Calculated properties

crystal; symmetry; case; method; remark; result
O vacancy with added H near the amorphous Al2O3/amorphous InGaZn4O7 interface; -; a-InGaZn4O7 side of interface 1, d = 2.2 Å; HSE06 hybrid DFT; "one site in one model; the glass itself may hold the carrier; the passivant doesn't stay bonded at the defect; includes a wider rearrangement of the stack; its depth differs with its charge; this method missed its lab check"; (+3/+1) charge transition level above the VBM of amorphous InGaZn4O7 1.77 eV
Cl-covered monoclinic HfO2(-111), 9.2 Cl atoms/nm²; -; reaction Hf(OCH3)2* + Cl* + CH3OH(g) → Hf(OCH3)3* + HCl(g) at a top Hf atom (originally bonded to 4 O and 3 Cl), cell area 1.31 nm²; HSE06-D3(BJ)//r2SCAN+rVV10; "not checked against measurements; includes the strain of a crowded layer; may include a rearrangement of the surface"; reaction energy of the ligand's uptake -0.11 eV
a free-standing (010) film of 6 cation layers cut from polar orthorhombic (Pca21) ZrO2; -; polar axis c, at -1.5% biaxial strain, bare; one-shot HSE06 on r2SCAN+rVV10 orbitals and geometries; "not checked against measurements; the k-mesh can miss a band edge"; "ionisation energy (mean of both faces) 8.11 eV; EA (average of both surfaces) 2.72 eV; calculated Eg (counting any surface states) 5.39 eV"
Mo(CO)3* on O-precovered Mo(110), 11.4 O nm⁻²; -; A = 1.75 nm²; rev-vdW-DF2; "this method missed its lab check on clean surfaces; the layer rearranges into a higher form than its reference, and a lower one may exist; the layer has a lower arrangement that the search missed"; formation energy relative to Mo(s), CH4(g), H2O(g) and H2(g) 5.32 eV
clean rutile TiO2(110) surface; -; "Si atom (in C3H9Si; bonded to 3 C, and to O of the surface) of the adsorbed product of the step SiMe3(NMe2) → SiMe3* + NMe2*, surface concentration Γ = 0.87 nm⁻²"; r2SCAN ΔSCF on r2SCAN+rVV10 geometries; "not checked against measurements; the product may have lower forms"; "Si 2p3/2 binding energy minus that of Si coordinated by one N and 3 C in gas-phase N-(trimethylsilyl)dimethylamine 0.50 eV; initial-state part of the Si 2p3/2 shift (relative to Si bonded to N and 3 C in gaseous SiMe3(NMe2)) 1.64 eV; final-state (screening) part of the Si 2p3/2 shift (relative to Si bonded to N and 3 C in gaseous SiMe3(NMe2)) -1.14 eV"
α-quartz SiO2; P3_221; defect pair of P on the Si site and an O self-interstitial (P_Si–O_i), charge 0, spin 1/2, about C2 symmetry, nucleus: Si with 4 O at 1.61 Å, 3.39 Å from the atom with the most spin; HSE06 hybrid DFT; the isotropic part lacks core polarization; "²⁹Si principal hyperfine coupling constant (smallest in magnitude) 0.32 MHz; intermediate-magnitude principal value of the ²⁹Si hyperfine tensor 0.35 MHz; ²⁹Si A-tensor eigenvalue of greatest magnitude -0.65 MHz"
otherwise clean GaAs(001)-β2(2×4) surface; -; "reaction PH2* → PH* + H* (decomposition of an adsorbed fragment; the group's H moves to a surface As atom that is three or more bonds from its site, and its P atom bonds to a surface Ga atom that is two bonds from its site) at a threefold atom at the trench's edge and the dimer atom that it bears (Ga-PH2 and As-H), surface supercell of 2.55 nm²"; ωB97M-V//r2SCAN+rVV10; r2SCAN+rVV10 missed its lab check on barriers; "Ea 1.35 eV; reverse activation barrier Ea(rev) 0.46 eV"
reaction NiCp(NO)(g) + 2/3 Si3H8(g) → NiSi2(s) + 1/3 CpH(g) + 2/3 C2H2(g) + HCN(g) + CO(g) + 3 H2(g); -; -; ωB97M-V with measured sublimation enthalpies and rev-vdW-DF2's formation energy of the solid; this method missed its lab check; ΔHr at 298 K -2.05 eV
first intermediate in the aqueous cleavage of the Si-O bond of Si(OH)3-OPO(OH)2 (a cluster model of phosphosilicate glass) by acid hydrolysis with H3O⁺; -; "3 further explicit waters, etchant at 1 mol/L, associative path; at this point: adduct"; ωB97M-V/SMD//B3LYP-D4; -; "Wiberg index of the scissile Si–O bond to the leaving group 0.55; IAO net charge q(Si) of the central atom 1.90 e; IAO atomic charge on the departing O atom -0.97 e"
InF3(01-12) surface; -; reaction In(C2H5)2* + F* → In vacancy + InF(C2H5)2(g) at a top In atom (originally bonded to 6 F), cell area 1.17 nm²; rev-vdW-DF2//r2SCAN+rVV10; "not checked against measurements; a state may be metastable"; energy change on desorption of the etch product 2.43 eV
Zr; P63/mmc; interstitial Ru; PBEsol on r2SCAN geometries; not checked against measurements; E_sol(Ru) vs. bulk Ru 0.86 eV
β-Si3N4 (0001) surface with NH2 and NH densities of 6.0 and 6.0 nm⁻², respectively; -; reaction N-H* + Ta(NtBu)(NEt2)3 → N-Ta(NtBu)(NEt2)2* + HNEt2 (first ligand exchange), surface supercell of 1.50 nm²; transition-state theory on r2SCAN+rVV10; this method missed its lab check on barriers; "log10 k_ads→TS (k in s⁻¹) at 100 °C -4.5; log10 k_ads→TS (k in s⁻¹) at 200 °C -0.9; log10 k_ads→TS (k in s⁻¹) at 300 °C 1.5; log10 k_ads→TS (k in s⁻¹) at 400 °C 3.2"
amorphous Al2SiO5; -; one H2O molecule, at one cell's lowest site, centred 2.23 Å from the nearest atom of the undisturbed glass, closest contact H to O 1.61 Å; PBE0-D3(BJ) on r2SCAN+rVV10 geometries; "not checked against measurements; a learned potential made the glass; bonds of the glass change; for the intact gas, which may also react with the glass"; ΔE_sol (free gas → dissolved state, negative if exothermic) -1.63 eV
gas-phase reaction MoBr4 + H2 → MoHBr3 + HBr; -; -; PBE0-D3(BJ)//ωB97M-V; "not checked against measurements; the saddle lies below the separated products; oxidative addition wasn't searched"; enthalpy of activation, ΔH‡, at T = 298 K for a single step, with separated reactants as the zero of enthalpy 107.3 kJ mol⁻¹
Rh bulk crystal; Fm-3m; etch reaction Rh(s) + 2 HCOOH(g) → Rh(HCOO)2(g) + H2(g); r2SCAN+rVV10; -; ΔE_overall per atom removed 2.99 eV
Y-doped wurtzite Al0.75Sc0.25N with Y on 16.7% of cation sites; -; (0001) film, -2% biaxial strain, one Al28Sc12Y8N48 SQS, single-domain; r2SCAN meta-GGA; not checked against measurements; "elastic stiffness C11 272 GPa; elastic stiffness C12 150 GPa; elastic stiffness C13 129 GPa; elastic stiffness C33 228 GPa; elastic stiffness C44 74 GPa"
amorphous In2O3; -; "O atom (bonded to 3 In; 2.02 Å from the defect) at an O vacancy holding two H (charge +2; as one H on metal and a hydroxyl; the missing O was bonded to 4 In; nearest metals In at 2.0 Å, In at 2.1 Å, In at 2.7 Å, In at 2.8 Å and In at 3.8 Å)"; r2SCAN meta-GGA; "such values missed their lab check; a learned potential made the glass"; "¹⁷O C_Q 4.83 MHz; quadrupolar asymmetry parameter ηQ 0.68"
Y-doped wurtzite AlN with Y on 33.3% of cation sites; -; (0001) film, +3% biaxial strain, one Al32Y16N48 SQS, single-domain; r2SCAN meta-GGA; not checked against measurements; "elastic stiffness C11 229 GPa; elastic stiffness C12 108 GPa; elastic stiffness C13 109 GPa; elastic stiffness C33 198 GPa; elastic stiffness C44 94 GPa"
monoclinic HfO2(010) sandwiched between TiN(001) electrodes with an excess of 3.7 O atoms/nm²; -; "O atom (bonded to 4 Hf at 2.15 to 2.40 Å; 4.3 Å into the monoclinic HfO2(010) from the electrode's outer plane) in a stack"; r2SCAN meta-GGA; one small model of the interface; "ground-state net Bader charge on the oxygen atom -1.39 e; number of electrons gained by the core-ionized atom in bands within ~1 eV of EF 0.00"
polar orthorhombic (Pca21) ZrO2 with Lu on 6.25% of the cation sites and compensating vacancies on 1.56% of the O sites; -; (001) film at 0% biaxial strain, one quasi-random Zr30Lu2O63 cell, single domain, axis 1 the long one and 3 along the polarization as counted from fluorite; GGA-PBEsol; not checked against measurements; "piezoelectric constant e33 -1.34 C/m2; piezoelectric constant e31 -1.17 C/m2; piezoelectric constant e32 -1.59 C/m2; piezoelectric constant e15 -0.19 C/m2; piezoelectric constant e24 0.75 C/m2"
polar orthorhombic (Pca21) ZrO2 with Ge on 6.25% of the cation sites; -; (001) film at 0% biaxial strain, one quasi-random Zr30Ge2O64 cell, uniform polarization reversal with the polar and spacer layers swapping roles; r2SCAN+rVV10; -; "V/N_cation at the transition state 33.86 Å³; calculated Eg (at the transition state) 4.55 eV"
gaseous PtBr⁺; -; cation of: platinum monobromide; ωB97M-V//ωB97X-D3(BJ); -; multiplicity of the electronic ground state 3
gas-phase reaction ZnCl(NEtMe) → Zn(NEtMe) + Cl; -; -; a collision-limit estimate on PBE0-D3(BJ); not checked against measurements; "upper-bound log10 k(p→∞) at 200 °C, with k in s⁻¹ -31.9; upper-bound log10 k(p→∞) at 300 °C, with k in s⁻¹ -23.3; upper-bound log10 k(p→∞) at 400 °C, with k in s⁻¹ -17.3"
interstitial N at the (110) twin boundary in MnP-type NiSi; -; 1.47 solute atoms per nm²; r2SCAN + Landauer transport; this method missed its lab check on pure metals' clean boundaries; "additional specific resistance due to the solute 0.23 fΩ m²; RA 1.40 fΩ m²; average electron reflection coefficient 45.8 %; area-normalized Landauer conductance 0.3280 ×10¹⁵ S/m²"